[r²SCAN] non-crystalline In-Ga oxide of metal composition In:Ga = 3:1, O atom (bonded to 2 In and 1 Ga; 2.58 Å from the defect) at an O vacancy holding two H (charge +2; as one H on metal and a hydroxyl; the missing O was bonded to 2 In and 2 Ga; nearest metals Ga at 2.0 Å, In at 2.2 Å, Ga at 2.2 Å, In at 2.7 Å and Ga at 3.4 Å) (remark: such values missed their lab check; a learned potential made the glass): ¹⁷O quadrupole coupling C_Q (eQV_zz/h) = 5.30 MHz, EFG tensor asymmetry = 0.10
[r²SCAN] amorphous In-Ga-Zn oxide (In:Ga:Zn = 3:1:2), O atom (bonded to 3 In and 1 Zn; 3.32 Å from the defect) at interstitial H (charge -1; as a hydroxyl; nearest metals In at 2.7 Å, In at 2.8 Å, In at 2.8 Å, Ga at 2.9 Å and Zn at 3.3 Å) (remark: such values missed their lab check; a learned potential made the glass; it may ionize in a larger cell; metals trap two of the electrons, and in HSE06 such forms are almost never as stable as charge +1): ¹⁷O quadrupole coupling C_Q (eQV_zz/h) = 1.93 MHz, EFG tensor asymmetry = 0.77
[LAK on r2SCAN geometries] amorphous In-Ga-Zn oxide (In:Ga:Zn = 4:2:3), O atom (of a hydroxyl; neighbours Ga at 1.90 Å (which has 5 O), Zn at 1.96 Å (4 O); H at 0.981 Å; 0.98 Å from the defect) at interstitial H (charge -1; as a hydroxyl; nearest metals Zn at 2.4 Å, Ga at 2.5 Å, Zn at 3.0 Å, In at 3.2 Å and Ga at 3.3 Å) (remark: such values missed their lab check; a learned potential made the glass; it may ionize in a larger cell; metals trap two of the electrons, and in HSE06 such forms are almost never as stable as charge +1; includes a lasting rearrangement of the glass): ¹⁷O quadrupole coupling C_Q (eQV_zz/h) = 6.82 MHz, EFG tensor asymmetry = 0.83
[HSE06 on r2SCAN geometries] amorphous In-Ga-Zn oxide (In:Ga:Zn = 3:1:1), O atom (bonded to 3 In; to 4 In without the defect; 2.72 Å from the defect) at interstitial H (charge +1; as a hydroxyl; nearest metals Zn at 2.5 Å, In at 2.7 Å, Zn at 2.7 Å, In at 2.8 Å and Zn at 2.8 Å) (remark: such values missed their lab check; a learned potential made the glass): ¹⁷O quadrupole coupling C_Q (eQV_zz/h) = 4.57 MHz
[LAK on r2SCAN geometries] In-Ga-Zn oxide (amorphous, 1:3:6 metal atomic ratio), O atom (bonded to 1 In, 1 Ga and 1 Zn; 3.64 Å from the defect) at an O vacancy (charge 0; the missing O was bonded to 1 Ga and 2 Zn; nearest metals Zn at 1.6 Å, Ga at 1.6 Å, Zn at 2.2 Å, Zn at 2.6 Å and Ga at 3.3 Å) (remark: such values missed their lab check; a learned potential made the glass): ¹⁷O quadrupole coupling C_Q (eQV_zz/h) = 4.69 MHz
[HSE06 on r2SCAN geometries] a-InGaZnO4 (cooling rate 270 K/ps), O atom (bonded to 1 In, 1 Ga and 1 Zn; 3.46 Å from the defect) at an O vacancy holding one H (charge +1; as H on metal; the missing O was bonded to 2 In and 1 Zn; nearest metals Zn at 1.9 Å, In at 2.1 Å, In at 2.3 Å, Ga at 3.2 Å and Ga at 3.3 Å) (remark: such values missed their lab check; a learned potential made the glass): ¹⁷O quadrupole coupling C_Q (eQV_zz/h) = 4.59 MHz
[HSE06 on r2SCAN geometries] In-Ga-Zn oxide (amorphous, 2:1:3 metal atomic ratio), O atom (bonded to 3 In and 1 Zn; 3.72 Å from the defect) at interstitial H (charge +1; as a hydroxyl; nearest metals Ga at 2.4 Å, In at 2.6 Å, In at 2.7 Å, In at 2.8 Å and In at 3.1 Å) (remark: such values missed their lab check; a learned potential made the glass): ¹⁷O quadrupole coupling C_Q (eQV_zz/h) = 2.16 MHz
[LAK on r2SCAN geometries] amorphous In-Ga-Zn oxide (In:Ga:Zn = 2:1:1), O atom (bonded to 3 In and 1 Zn; to 2 In and 1 Zn without the defect; 3.75 Å from the defect) at an O vacancy holding one H (charge -1; as H on metal; the missing O was bonded to 1 Ga and 2 Zn; nearest metals Zn at 1.6 Å, Ga at 1.6 Å, Zn at 2.2 Å, Zn at 2.6 Å and In at 3.3 Å) (remark: such values missed their lab check; a learned potential made the glass; the structure isn't a minimum in HSE06; it may ionize in a larger cell; metals trap two of the electrons, and in HSE06 such forms are almost never as stable as charge +1): ¹⁷O quadrupole coupling C_Q (eQV_zz/h) = -0.79 MHz